{"formula": "CoFeGe4Mn2Y2", "sg": "No. 21", "xc": "LDA", "remark": "doubtful: the result may owe much to the strain of another method's geometry", "magnetization M [μB/atom]": 0.62}
{"formula": "AlAs2Ga2P", "sg": "No. 156", "case": "+1.5% biaxial strain in the (0001) plane, other dimensions held", "xc": "PBEsol", "E_strained − E_unstrained [meV/atom]": 5.373, "mean in-plane stress (negative in compression) [GPa]": 2.662}
{"formula": "gamma-CsPbI3", "sg": "Pnma", "case": "+1% biaxial strain in the (001) plane", "xc": "HSE06", "distance from Cs to its farthest first-shell neighbor [Å]": 4.579, "lattice strain Δd/d0 of the (001) planes [%]": -0.839}
{"formula": "LiCuAl2Te4", "sg": "I-4", "xc": "LDA", "lowest optical-branch frequency at the BZ center (negative for an imaginary mode) [cm-1]": 53.01, "average electronic part of the relative permittivity": 8.202, "long-wavelength index of refraction (isotropic average)": 2.864, "linear birefringence (e-ray index minus o-ray index)": -0.002}
{"formula": "AsBiCs4Sb4", "sg": "No. 42", "xc": "r2SCAN+SOC", "remark": "doubtful: it includes the strain energy of another functional's geometry", "formation energy from the elements [eV atom⁻¹]": -0.51}
{"formula": "AlGaSe4Sr", "sg": "No. 125", "xc": "PET-OMat-S (machine-learned potential)", "lowest optical-branch frequency at the BZ center (negative for an imaginary mode) [cm-1]": 44.61}
{"formula": "delafossite CuO2Y", "sg": "No. 166", "case": "+2% biaxial strain in the (11-20) plane", "xc": "r2SCAN", "remark": "without LO-TO splitting", "maximum zone-center phonon frequency (no LO-TO splitting) [cm-1]": 647}
{"formula": "La2MgY", "sg": "No. 99", "xc": "HSE06", "N(E) within ~0.2 eV of EF [states/eV per atom]": 1.024, "Fermi velocity averaged over the Fermi surface [10⁵ m/s]": 2.980}